* Cu2Ta4O11 (space group R-3c, rhombohedral): r2SCAN+U bulk modulus 170 GPa
* ordered Cs0.5K0.5I (space group Fd-3m, cubic): r2SCAN+rVV10 bulk modulus 12 GPa
* Li5CuO3 (space group Imm2): r2SCAN+U bulk modulus 93 GPa
* La2Cu2O5 (space group P4_2/m, tetragonal): r2SCAN+U bulk modulus 139 GPa
* ordered Ba0.5Ca0.5LaOF3 (space group Pmma, orthorhombic): r²SCAN bulk modulus 91 GPa
* WRe8Ir (space group Amm2, orthorhombic): r²SCAN bulk modulus 379 GPa
* Th(CN2)2 (space group Fddd): r²SCAN bulk modulus 123 GPa
* Y5C3 (space group R-3m, rhombohedral): r²SCAN bulk modulus 62 GPa